Computed values

Calculations on Tl₂O(0001) on As₂Te₃(001) with r2SCAN+rVV10 yield a work per unit area to separate the interface into two free surfaces of 0.32 J m⁻², a shortest interatomic distance across the interface of 3.25 Å and a dipole potential step across the interface of -0.29 eV.
Calculations on I41/amd HfSiO4(100) on Fm-3m CaF2(111) with r2SCAN+rVV10 yield a work per unit area to separate the interface into two free surfaces of 1.04 J m⁻², a shortest interatomic distance across the interface of 2.05 Å and a dipole potential step across the interface of 0.81 eV.